HISS gives Mn3InC (Pm-3m) a net spin moment of 2.40 μB/atom.
SevenNet-0 (machine-learned potential) predicts that KNbF6 (Fm-3m) has a formation energy of -3.07 eV atom⁻¹.
DFT-HSE06 predicts that BaAuIn₃ (I4mm) (ε_biax = -2% in the (110) plane) has a theoretical E_gap of 0.00 eV.
DFT-r2SCAN predicts that LuInOS (Cmme) (remark: without LO-TO splitting) has a top zone-centre optical mode of 532 cm^-1.
SCAN predicts that Ni₂InSn (P4/mmm) (remark: doubtful: it includes the strain energy of another functional's geometry) has a formation energy of -0.02 eV atom⁻¹.
MACE-MPA-0 (machine-learned potential) predicts that WTi₅ (R32) has a frequency of the lowest Γ-point optical mode (negative values denote imaginary frequencies) of 52.57 cm^-1.
DFT-r2SCAN predicts that Zr₂N₂Te (P6₃/mmc) (ε_biax = -1% in the (0001) plane) has a cell volume per atom of 16.5 Å³/atom.
DFT-HSE06 gives Pt₃Ni₂In (P4/mmm) (remark: doubtful) a C44 of 82.71 GPa, a Hill-averaged Poisson ratio of 0.363, a speed of sound (longitudinal, polycrystalline) of 4.116 km/s, a polycrystalline transverse sound velocity of 1.910 km/s and a Debye temperature (elastic) of 260.6 K.
DFT-PBEsol gives Ti₂PtAu (P4/mmm) a Debye temperature (elastic) of 320.7 K.
DFT-HSE06 predicts that NbZrCN (R3m) has a D(E) averaged from about 0.2 eV below to about 0.2 eV above E_F of 0.281 states/eV per atom and a mean Fermi velocity ⟨v_F⟩ of 7.634 10⁵ m/s.
DFT-r2SCAN gives SrCdSn₂O₆ (R3) a conduction-band effective mass of 0.24 mₑ.
BEEF-vdW predicts that orthorhombic Cu₂GeSe₃ (ε_biax = +1% in the (001) plane) has a D(E) averaged from about 0.2 eV below to about 0.2 eV above E_F of 0.192 states/eV per atom, an energy difference ΔE with respect to the unstrained lattice of 0.866 meV/atom and an average in-plane stress (tensile positive) of 0.615 GPa.
PBEsol+SOC predicts that V4MoAl (P4/mmm) (at 6 GPa) has a D(E) averaged from about 0.2 eV below to about 0.2 eV above E_F of 0.793 states/eV per atom.
SevenNet-0 (machine-learned potential) predicts that AlNiCu (P4mm) has a cell volume per atom of 12.4 Å³/atom.
DFT-HSE06 gives AgCuGa₂Se₄ (I-42m) a theoretical lowest direct bandgap of 0.854 eV and a hole conductivity effective mass (directional harmonic mean) of 0.262 mₑ.
mBEEF predicts that AlPOTe₂Se (P1) has a cell volume per atom of 29.3 Å³/atom.